Simulation summary

formula  symmetry  theory  result
orthorhombic PaLiKTe3  Cmcm  r²SCAN+rVV10 shifted to the HSE06 gap  RI at 589 nm (along a) 2.63; refractive index nb at 589 nm 2.39; n (E ∥ c, λ = 589 nm) 2.56
hexagonal PdMgSm  P-62m  r2SCAN  maximum ρλ over the transport axes 22.0 ×10⁻¹⁶ Ω m²
orthorhombic C10H10AuCl5N2  Ibam  r²SCAN+rVV10  me* along b 0.92 m₀; effective mass of electrons along the crystallographic a axis 2.6 m₀
monoclinic Ge2AsTe4  C2/m  r²SCAN+rVV10  stiffness matrix element C11 65.8 GPa; stiffness matrix element C12 33.6 GPa; stiffness matrix element C13 32.4 GPa; stiffness matrix element C22 75.5 GPa; stiffness matrix element C23 30.6 GPa; stiffness matrix element C33 67.2 GPa
hexagonal Ga3FeZr3Ge2  P-62m  r2SCAN  shortest Fe–Ga distance 2.52 angstrom; shortest Zr–Fe distance 2.61 angstrom; shortest Ga–Ge distance 2.62 angstrom
MgPdCuAl  F-43m  r2SCAN  Pd-4d N(EF) per eV per Pd atom 0.18; Cu-3d N(EF) per eV per Cu atom 0.078; Al-3p N(EF) per eV per Al atom 0.49
orthorhombic CuEuPrS3  Pnma  r2SCAN  stiffness matrix element C11 129 GPa; stiffness matrix element C12 33.5 GPa; stiffness matrix element C13 53.5 GPa; stiffness matrix element C22 131 GPa; stiffness matrix element C23 47.8 GPa; stiffness matrix element C33 111 GPa
orthorhombic CuPd3Ba4  Pmm2  r2SCAN  principal EFG component Vzz at the Cu site 4.65 ×10²¹ V/m²; quadrupole asymmetry parameter for copper 0.93; Cu NQCC (absolute value) 24.7 MHz; max. NQR freq. (Cu) 14.0 MHz